Calculated properties

VO2(C2H3O2)(OH)⁻ (aq), tetrahedral, singlet, ligand bound by 1 carboxyl O; ligand, in any protonation state: acetate by B3LYP-D4/C-PCM with no outer waters → harmonic frequency of the highest-energy normal mode 3771 cm⁻¹
HZO (Pc), nitrogen at an interstitial site, ordered alloy, at the energy minimum of the migration path by DFT-PBEsol (remark: a rival form or path lies close; not checked against measurements) → relaxation volume at charge +3, Fermi level at the top of the valence band 9.0 Å3, relaxation volume for q = +3, E_F at the CBM 15.7 Å3
C in place of one Ir atom 0.6 Å below the Si-terminated IrSi(011) surface, axes b < a < c, C relaxes off the site by rev-vdW-DF2 (remark: this method missed its lab check on pure metals) → substitution energy of C for Ir (C referenced to gas-phase CH4 minus 2 H2, Ir to solid Ir) 3.86 eV
a-InZnO (In:Zn = 1:2), O atom (bonded to 1 In and 3 Zn; 2.73 Å from the defect) at interstitial H (charge +1; as a hydroxyl; nearest metals Zn at 2.3 Å, Zn at 2.4 Å, In at 2.4 Å, Zn at 2.4 Å and In at 2.8 Å) by LAK on r2SCAN geometries (remark: such values missed their lab check; a learned potential made the glass) → ¹⁷O quadrupolar coupling constant C_Q 2.11 MHz